First-principles data

| formula | space group | theory | net magnetic moment μ [μB per atom] |
|---|---|---|---|
| ZrNb2Co9 | #166 | r2SCAN | 1.14 |